Simulation summary

At the HSE06+D3 level, rhombohedral YClAt2 (space group R3m) (using the LaClAt2 cell parameters) shows a mean distance to the nearest neighbour of 3.151 Å and a mean distance from the Y site to its 3 nearest neighbours of 2.809 Å.